Simulation summary

r2SCAN meta-GGA gives ThIr2Ge2 (I4/mmm) a cell volume per atom of 18.2 Å³ per atom.
r2SCAN+U predicts that MnF (Cmcm) has a cell volume per atom of 15.5 Å³ per atom.